DFT results

Formula  Symmetry  System  Theory  Result
CrHfNaTe4  Cm  -  LAK  magnetization M 0.43 μB per atom
BrHSeZr  R3m  -  DD-RSH-CAM  calculated direct gap Eg,dir 2.900 eV
Co2Ge2U  I4/mmm  (001) plane strained biaxially by +1.6%  DFT (PBEsol)  average DOS within approximately ±0.2 eV of the Fermi level 1.687 states/eV per atom; spin polarization P close to the Fermi level 66.67 %; largest local magnetic moment (spin contribution) 1.520 μ_B; elastic strain energy 3.494 meV atom⁻¹; mean biaxial stress (tension positive) 2.726 GPa
AgAuNiSn  P3m1  -  PBEsol+DMFT  largest long-lived d-shell local moment in the paramagnetic state 0.059 μ_B; max. instantaneous d moment 0.952 μ_B; ratio of the quasiparticle effective mass to the band mass 1.239
Ag4Ni  Immm  -  EAM (force field)  bulk modulus 113 GPa
Cu3NiPt2  Pmmm  -  LDA (VWN)  magnetization M 0.13 μB per atom
Ba2Bi2Cd  Cmc2_1  -  r2SCAN meta-GGA  CBM effective mass 0.07 m_e
CuNiO2  Pmmm  -  PET-OMat-S (machine-learned potential)  volume 10.8 Å^3/atom